DFT results

Calculations on a Zn atom (bonded to 4 O; 2.58 Å from the defect) at interstitial H (charge +1; as a hydroxyl; nearest metals Ga at 2.3 Å, Zn at 2.6 Å, In at 2.6 Å, Zn at 3.1 Å and Zn at 3.4 Å) in amorphous InGaZnO4 of low density (5.24 g/cm³) with r²SCAN (remark: such values missed their lab check; a learned potential made the glass) yield a ⁶⁷Zn quadrupole coupling constant (C_Q) of 31.6 MHz and an EFG asymmetry parameter η of 0.32.